DFT results

We ran GGA-PBE on W3MoO12 (P4) (-1% biaxial strain in the (001) plane) and found that its E<sub>strain</sub> is 1.111 meV/atom and its mean in-plane stress σ<sub>∥</sub> (positive = tensile) is -1.260 GPa.
We ran SevenNet-l3i5 (machine-learned potential) on monoclinic MoTiHf<sub>2</sub>Si<sub>4</sub> (#6) (-2% biaxial strain in the (001) plane) and found that its E<sub>strain</sub> is 8.465 meV/atom and its mean in-plane stress σ<sub>∥</sub> (positive = tensile) is -4.371 GPa.
We ran PET-MAD-S 1.6 (machine-learned potential) on orthorhombic TiScN<sub>2</sub> (#59) (+1% uniaxial strain along [010]) and found that its E<sub>strain</sub> is 1.328 meV/atom and its applied uniaxial stress (σ > 0 for tension) is 4.221 GPa.
When a nanosheet of TiHf<sub>2</sub>Se<sub>6</sub> (+1% uniaxial strain along a shortest lattice vector) is calculated with PET-OMat-S (machine-learned potential), the E<sub>strain</sub> is 0.759 meV/atom and the uniaxial stress (tension positive) is 0.614 N/m.